Calculated properties

crystal  space group  case  theory  remark  result
LaSb  P4/mmm  -  SCAN+rVV10  doubtful  electronic density of states near the Fermi level (within about 0.2 eV) 0.399 states/eV per atom; average vF 3.874 10⁵ m/s
Ca3Ag2Ga  P4/mmm  -  HISS  -  electronic density of states near the Fermi level (within about 0.2 eV) 0.530 states/eV per atom
Sr2HfTiSe6  P4mm  -  PET-MAD-S 1.6 (machine-learned potential)  -  cell volume per atom 27 Å3/atom
Sc5Ag4Al  P4/mmm  +1.5% biaxial strain in the (100) plane, other dimensions held  DFT-LDA  -  electronic density of states near the Fermi level (within about 0.2 eV) 0.790 states/eV per atom; E_strained − E_unstrained 5.225 meV/atom; direction-averaged in-plane stress σip (positive for tension) 2.920 GPa
Ag6AsPO8  R3  -4.5% biaxial (10-10) strain at constant perpendicular cell length  HSE  doubtful  E_strained − E_unstrained 34.72 meV/atom; direction-averaged in-plane stress σip (positive for tension) -8.858 GPa
ZrNbZn6  Cmmm  ordered variant in Cmmm  r²SCAN  -  electronic density of states near the Fermi level (within about 0.4 eV) 0.463 states/eV per atom; configurational energy (P4/mmm ordering taken as zero) -0.158 meV/atom
Tl4MnSnF12  R-3m  at 6 GPa  GGA-PBEsol  -  magnetization M 0.2 μB per atom
Nb9AsO25  P4/n  +1.5% uniaxial strain along [110]  HSE  -  theoretical direct band gap 3.877 eV; hole effective mass (harmonic mean over directions) 3.292 m_e; E_strained − E_unstrained 2.018 meV/atom; uniaxial normal stress (compression negative) 3.180 GPa
BaGe7P12  R-3  (0001)-plane biaxial strain: +1%  r²SCAN  -  E_strained − E_unstrained 1.591 meV/atom; direction-averaged in-plane stress σip (positive for tension) 1.233 GPa
Cs2MgSnS4  I-42m  -  WC  -  CBM effective mass 0.40 m_e
HfFe4Zr  F-43m  uniaxial strain ε = +1% along [001]  HSE  -  electronic density of states near the Fermi level (within about 0.2 eV) 0.374 states/eV per atom; spin polarization P close to the Fermi level 22.08 %; max. atomic spin moment ms 2.768 μB
Ni4CoCu3O8  R-3m  same cell size and shape as Pd4CoCu3O8  HSE  doubtful  theoretical band gap Eg 0.0 eV
ZnRhCo2C  P4/mmm  -  PBEsol+SOC  -  magnetization M 0.2 μB per atom
CaTaNbCo3  I4/mmm  -  GGA-PBEsol  -  wavenumber of the lowest-lying optical phonon at the Brillouin zone centre (negative if imaginary) 66.77 cm^-1
Cs3Rb3Bi2  P3m1  -  LAK  -  theoretical band gap Eg 0.0 eV
Sr3Fe2SnO9  P-3m1  -  HSE  doubtful: it includes the strain energy of another functional's geometry  E_form -2.1 eV atom⁻¹